With LDA, we obtain for Ac2ZnSn (Fm-3m) a lowest Γ-point phonon frequency excluding acoustic modes (imaginary reported as negative) of 83.51 cm-1.
Calculations on Sb2Se2Te (R-3m, no. 166) (+3% biaxial strain parallel to (0001)) with PBE+D3(BJ) yield a lowest Γ-point phonon frequency excluding acoustic modes (imaginary reported as negative) of 55.06 cm-1.
Calculations on a 2D sheet of zinc chloride (strained +1% along both in-plane axes) with revPBE+D3(BJ) yield a lowest Γ-point phonon frequency excluding acoustic modes (imaginary reported as negative) of 117.8 cm-1.
With PET-MAD-S 1.6 (machine-learned potential), we obtain for rock salt sodium chloride (Fm-3m, no. 225) (uniaxial [001] strain of +2%) a lowest Γ-point phonon frequency excluding acoustic modes (imaginary reported as negative) of 143.7 cm-1.
With PET-OMat-S+D3(BJ) (machine-learned potential), we obtain for Ga2SiTe (P3m1, no. 156) (+2% (0001) biaxial strain, out-of-plane dimension fixed) a lowest Γ-point phonon frequency excluding acoustic modes (imaginary reported as negative) of 46.60 cm-1.
Calculations on a 2D sheet of ordered PbS0.5Se0.5 (uniaxial strain ε_yy = +2%, y in-plane and ⊥ shortest lattice vector) with PET-OMat-S (machine-learned potential) yield a lowest Γ-point phonon frequency excluding acoustic modes (imaginary reported as negative) of 37.79 cm-1.
With SevenNet-l3i5+D3(BJ) (machine-learned potential), we obtain for Al4TeSeS2 (P3m1, no. 156) a lowest Γ-point phonon frequency excluding acoustic modes (imaginary reported as negative) of 17.13 cm-1.
Calculations on In2Ga3AlN6 (Cm, no. 8) with PET-OMat-S (machine-learned potential) yield a lowest Γ-point phonon frequency excluding acoustic modes (imaginary reported as negative) of 85.77 cm-1.
With MACE-MPA-0 (machine-learned potential), we obtain for Nb2W5 (C2/m, no. 12) a lowest Γ-point phonon frequency excluding acoustic modes (imaginary reported as negative) of 136.6 cm-1.
Calculations on ordered GaSe0.5S0.5 (P-6m2, no. 187) with PBE+D3(BJ) yield a lowest Γ-point phonon frequency excluding acoustic modes (imaginary reported as negative) of 22.52 cm-1.
With revPBE+D3, we obtain for CdZn2Te3 (C2221, no. 20) a lowest Γ-point phonon frequency excluding acoustic modes (imaginary reported as negative) of 21.56 cm-1.
With PBEsol+U, we obtain for LiCuS (F-43m) (at 4 GPa) a lowest Γ-point phonon frequency excluding acoustic modes (imaginary reported as negative) of 205.4 cm-1 and a mean high-frequency relative permittivity of 6.387.
With MACE-MPA-0 (machine-learned potential), we obtain for VNbC2 (P-6m2) a lowest Γ-point phonon frequency excluding acoustic modes (imaginary reported as negative) of 146.0 cm-1.
Calculations on WMoN2 (Pmm2) (+3% biaxial strain in the (001) plane, other dimensions held) with PET-OMAD-S (machine-learned potential) yield a lowest Γ-point phonon frequency excluding acoustic modes (imaginary reported as negative) of 120.9 cm-1.
With MACE-MPA-0+D3(BJ) (machine-learned potential), we obtain for ordered K0.5Li0.5Se (P63/mmc, no. 194) a lowest Γ-point phonon frequency excluding acoustic modes (imaginary reported as negative) of -26.61 cm-1.
Calculations on Ca2VN3 (C2/c, no. 15) (under 6 GPa) with PBEsol yield a lowest Γ-point phonon frequency excluding acoustic modes (imaginary reported as negative) of 77.94 cm-1, a mean high-frequency relative permittivity of 7.226 and a n_avg (long-wavelength limit, mean over directions) of 2.688.